Calculated properties

r2SCAN+rVV10 predicts that a neutral Si atom on P's site in H-covered, 2×2-reconstructed GaP(001) surface (one H adsorbed on each dimer, 1.18 nm² slab cell) (remark: this method missed its lab check) has a segregation energy from the ninth atomic layer to the top atomic layer (a covered site) (negative if favourable) of -0.98 eV, a segregation energy from the ninth atomic layer to the top atomic layer (a threefold site next to one anion) (negative if favourable) of -0.70 eV, a segregation energy from the ninth atomic layer to the third atomic layer (negative if favourable) of -0.53 eV, a segregation energy from the ninth atomic layer to the fifth atomic layer (negative if favourable) of -0.01 eV and a segregation energy from the ninth atomic layer to the seventh atomic layer (negative if favourable) of -0.07 eV.